Computed values

crystal	space group	case	theory	remark	electronic DOS in a window of about ±0.4 eV centered on the Fermi energy [states/eV per atom]
IrGa4Al	I4/mcm	-2.4% biaxial strain in the (001) plane	r2SCAN+rVV10	doubtful: the average over energy may be far from the value at the Fermi level itself, and can even change the other way	0.358